r2SCAN+rVV10 run on monoclinic MgSO4·H2O(010) surface [C2/c, #15] finished: surface energy = 0.8 J/m²